Computed values

1. O vacancy with added H near the amorphous ZrO₂/amorphous Al₂O₃ interface, distance from interface 1 into the amorphous ZrO₂: 5.4 Å: HISS (remark: one site in one model; includes a wider rearrangement of the stack; its depth differs with its charge; not checked against measurements) Eb(H) at constant q = 0 (vs. free H atom, Eb > 0 means bound) 2.93 eV, binding energy with respect to atomic H (positive = exothermic binding) at EF = EC of amorphous ZrO₂ 3.85 eV
2. Mg replacing Ga, plus added H, near the interface of an amorphous HfO₂ layer on amorphous InGaZnO₄, distance from interface 1 into the amorphous InGaZnO₄: 3.1 Å: r2SCAN (remark: one site in one model; includes a wider rearrangement of the stack; not checked against measurements) E_bind of H (isolated-atom reference, positive = stable against loss of the atom), EF at mid-gap of amorphous InGaZnO₄ 4.52 eV, binding energy with respect to atomic H (positive = exothermic binding) at EF = EC of amorphous InGaZnO₄ 3.76 eV
3. N dangling bond (backed by two Si) with added H near the interface of Si₃N₄ on the polar faces of Al₀.₂₅Ga₀.₇₅N, 5.3 Å into amorphous Si₃N₄ from interface 1 (metal-polar Al₀.₂₅Ga₀.₇₅N(0001)/Si₃N₄): r2SCAN (remark: one site in one model; a lower structure may be missing; a form with H as a separate proton is probably lower; not checked against measurements) Eb(H) at constant q = 0 (vs. free H atom, Eb > 0 means bound) 4.35 eV, E_bind(H) (relative to the isolated atom, εF at the VBM of Al₀.₂₅Ga₀.₇₅N, positive if exothermic) 3.18 eV
4. oxygen-vacancy–hydrogen complex near the amorphous SiO₂/amorphous InGaZnO₄ interface (model no. 2), distance from interface 1 into the amorphous SiO₂: 1.7 Å: r2SCAN (remark: one site in one model; includes a wider rearrangement of the stack; not checked against measurements) Eb(H) at constant q = -1 (vs. free H atom, Eb > 0 means bound) 4.28 eV
5. V_N–H pair near the Si₃N₄/GaN heterointerface on the polar faces, at a depth of 3.9 Å in GaN, measured from interface 1 between its Ga face (0001) and Si₃N₄: r2SCAN (remark: one site in one model; the passivant doesn't stay bonded at the defect; not checked against measurements) Eb(H) at constant q = +2 (vs. free H atom, Eb > 0 means bound) 3.37 eV, E_bind(H) (relative to the isolated atom, εF at the VBM of GaN, positive if exothermic) 3.28 eV, binding energy with respect to free atomic hydrogen for a mid-gap Fermi level in GaN (positive means favourable) 2.10 eV
6. V on Si's site with added H near the interface of nitrided SiO2 on the polar faces of 4H-SiC, 3.1 Å into the 4H-SiC from interface 1, the Si face, (0001), of 4H-SiC against nitrided SiO2: HSE06 (remark: one site in one model; not checked against measurements) Eb(H) at constant q = +1 (vs. free H atom, Eb > 0 means bound) 2.06 eV, Eb(H) at constant q = 0 (vs. free H atom, Eb > 0 means bound) 1.51 eV, Eb(H) at constant q = -1 (vs. free H atom, Eb > 0 means bound) 0.96 eV, binding energy with respect to free atomic hydrogen (positive when bound) for EF at the valence band edge of 4H-SiC 2.74 eV, energy released on binding a free H atom with the Fermi level in the middle of the 4H-SiC band gap 1.51 eV, BE w.r.t. free H atom (positive = bound, EF at 4H-SiC CB edge) 1.77 eV
7. O vacancy with added H near the amorphous HfO₂/amorphous SiO₂ interface, distance from interface 1 into the amorphous HfO₂: 0.3 Å: HISS (remark: one site in one model; its depth differs with its charge; not checked against measurements) Eb(H) at constant q = -1 (vs. free H atom, Eb > 0 means bound) 3.48 eV, binding energy with respect to atomic H (positive = exothermic binding) at EF = EC of amorphous HfO₂ 2.83 eV
8. substitutional B on the Si site with added H near the Si₄O₅N₂/Si(001) interface, at a depth of 3.5 Å in the Si from interface 1: r2SCAN (remark: one site in one model; not checked against measurements) Eb(H) at constant q = -1 (vs. free H atom, Eb > 0 means bound) 1.40 eV, H detachment energy to a free atom (electron chemical potential at the Si valence band top, positive if bound) 2.47 eV, binding energy relative to an isolated H atom with the Fermi level at Si midgap (positive = bound) 2.10 eV, binding energy Eb with respect to a free H atom (EF at the Si CBM, Eb > 0 if bound) 1.72 eV
9. near-interface O vacancy with incorporated H in the GeO₂/Ge(001) stack, distance from interface 1 into the amorphous GeO₂: 0.4 Å: r2SCAN (remark: one site in one model; not checked against measurements) Eb(H) at constant q = +1 (vs. free H atom, Eb > 0 means bound) 3.11 eV, H detachment energy to a free atom (electron chemical potential at the Ge valence band top, positive if bound) 2.49 eV
10. C on O's site with added H near the interface of amorphous Al2O3 on amorphous InGa3Zn2O8, 1.0 Å into the amorphous InGa3Zn2O8 from interface 1: HSE06 (remark: one site in one model; includes a wider rearrangement of the stack; not checked against measurements) Eb(H) at constant q = 0 (vs. free H atom, Eb > 0 means bound) 2.74 eV
11. substitutional P on the Si site with added H near the Al₂O₃/Si(001) interface, top interface Al₂O₃/Si(001), no. 1, 3.2 Å on the Si side: HSE06 (remark: one site in one model; includes a wider rearrangement of the stack; not checked against measurements) Eb(H) at constant q = +1 (vs. free H atom, Eb > 0 means bound) 0.98 eV
12. N replacing O, plus added H, near the interface of an amorphous Al₂O₃ layer on amorphous InGaZn₄O₇, distance from interface 1 into the amorphous InGaZn₄O₇: 2.2 Å: HISS (remark: one site in one model; includes a wider rearrangement of the stack; the passivant doesn't stay bonded at the defect; an unsure charge correction; its depth differs with its charge; not checked against measurements) binding energy with respect to atomic H (positive = exothermic binding) at EF = EV of amorphous InGaZn₄O₇ 5.23 eV
13. B_Si associated with H near the interface between SiO₂ and Si(001), model 2, at a depth of 8.0 Å in the Si from interface 1: HISS (remark: one site in one model; not checked against measurements) Eb(H) at constant q = -1 (vs. free H atom, Eb > 0 means bound) 0.89 eV, H detachment energy to a free atom (electron chemical potential at the Si valence band top, positive if bound) 2.57 eV, binding energy relative to an isolated H atom with the Fermi level at Si midgap (positive = bound) 1.86 eV, binding energy Eb with respect to a free H atom (EF at the Si CBM, Eb > 0 if bound) 1.16 eV
14. near-interface V_Si decorated with H at the HfO₂–Si(001) interface, top interface HfO₂/Si(001), no. 1, 3.1 Å on the Si side: HSE06 (remark: one site in one model; includes a wider rearrangement of the stack; its rebonding leaves an atom further out short of a bond; the passivant doesn't stay bonded at the defect; the defect moves or rebonds away from this site; its depth differs with its charge; not checked against measurements) Eb(H) at constant q = +2 (vs. free H atom, Eb > 0 means bound) 2.76 eV
15. a Si vacancy with added H near the interface of pseudomorphic Si0.75Ge0.25 on Si(001), 3.4 Å into the Si0.75Ge0.25 from interface 1: HISS (remark: one site in one model; not checked against measurements) Eb(H) at constant q = +1 (vs. free H atom, Eb > 0 means bound) 3.22 eV, Eb(H) at constant q = -2 (vs. free H atom, Eb > 0 means bound) 2.35 eV, E_bind(H) (relative to the isolated atom, εF at the VBM of Si₀.₇₅Ge₀.₂₅, positive if exothermic) 3.22 eV, H binding energy Eb (free-atom reference, positive if bound, EF at the Si₀.₇₅Ge₀.₂₅ CBM) 2.56 eV
16. N on Si's site with added H near the interface of SiO2 on Si0.75Ge0.25(001) strained to Si, 3.8 Å into the Si0.75Ge0.25 from interface 1: HISS (remark: one site in one model; the passivant doesn't stay bonded at the defect; not checked against measurements) Eb(H) at constant q = 0 (vs. free H atom, Eb > 0 means bound) 3.15 eV, E_bind(H) (relative to the isolated atom, εF at the VBM of Si₀.₇₅Ge₀.₂₅, positive if exothermic) 3.15 eV, binding energy with respect to free atomic hydrogen for a mid-gap Fermi level in Si₀.₇₅Ge₀.₂₅ (positive means favourable) 3.15 eV, H binding energy Eb (free-atom reference, positive if bound, EF at the Si₀.₇₅Ge₀.₂₅ CBM) 2.69 eV
17. an O vacancy with added H near the interface of amorphous HfO2 on amorphous Al2O3, 0.1 Å into the amorphous Al2O3 from interface 1: HSE06 (remark: one site in one model; the defect moves or rebonds away from this site; a lower structure may be missing; the passivant doesn't stay bonded at the defect; not checked against measurements) binding energy with respect to atomic H (positive = exothermic binding) at EF = EV of amorphous HfO₂ 5.31 eV
18. N vacancy with added H near the Al₂O₃/Al₀.₂₅Ga₀.₇₅N(0001) interface, at a depth of 1.5 Å in Al₀.₂₅Ga₀.₇₅N, measured from interface 1 between its Ga face (0001) and Al₂O₃: HSE06 (remark: one site in one model; the defect moves or rebonds away from this site; not checked against measurements) Eb(H) at constant q = +1 (vs. free H atom, Eb > 0 means bound) 0.43 eV
19. N replacing O, plus added H, near the interface of an amorphous Al₂O₃ layer on amorphous InGaZnO₄, distance from interface 2 into the amorphous InGaZnO₄: 6.6 Å: HISS (remark: one site in one model; includes a wider rearrangement of the stack; an unsure charge correction; its depth differs with its charge; not checked against measurements) Eb(H) at constant q = +2 (vs. free H atom, Eb > 0 means bound) 5.20 eV
20. •In≡P2O dangling bond with an added H, near the Al₂O₃/InP(001) interface with In termination, depth 0.3 Å in InP from interface 2, between its lower cation-terminated (001) face and Al₂O₃: r2SCAN (remark: one site in one model; the defect moves or rebonds away from this site; a lower structure may be missing; not checked against measurements) binding energy with respect to free atomic hydrogen for a mid-gap Fermi level in InP (positive means favourable) 1.94 eV, H binding energy Eb (free-atom reference, positive if bound, EF at the InP CBM) 2.44 eV
21. an O vacancy with added H near the interface of Al2O3 on As-terminated In0.5Ga0.5As(001), 1.8 Å into the amorphous Al2O3 from interface 1, the upper As-terminated (001) face of In0.5Ga0.5As against Al2O3: HSE06 (remark: one site in one model; the carrier is trapped on other atoms nearby; not checked against measurements) Eb(H) at constant q = +1 (vs. free H atom, Eb > 0 means bound) 3.32 eV
22. substitutional P on the Si site with added H near the Si₃N₄/Si(001) interface, at a depth of 1.2 Å in the Si from interface 1: r2SCAN (remark: one site in one model; not checked against measurements) Eb(H) at constant q = +1 (vs. free H atom, Eb > 0 means bound) 1.69 eV, Eb(H) at constant q = 0 (vs. free H atom, Eb > 0 means bound) 3.09 eV, H detachment energy to a free atom (electron chemical potential at the Si valence band top, positive if bound) 1.94 eV, binding energy relative to an isolated H atom with the Fermi level at Si midgap (positive = bound) 2.31 eV, binding energy Eb with respect to a free H atom (EF at the Si CBM, Eb > 0 if bound) 2.69 eV
23. V_N–H pair near the SiO₂/GaN heterointerface on the polar faces, at a depth of 1.3 Å in GaN, measured from interface 1 between its Ga face (0001) and SiO₂: HISS (remark: one site in one model; the passivant doesn't stay bonded at the defect; includes a wider rearrangement of the stack; not checked against measurements) Eb(H) at constant q = -2 (vs. free H atom, Eb > 0 means bound) 3.26 eV
24. O dangling bond (backed by one Al) with added H near the interface of amorphous Al2O3 on monolayer MoS2, distance from interface 2 into the amorphous Al₂O₃: 0.3 Å: HISS (remark: one site in one model; includes a wider rearrangement of the stack; a lower structure may be missing; not checked against measurements) energy released on binding a free H atom, Fermi level at the middle of the monolayer MoS₂ band gap 4.18 eV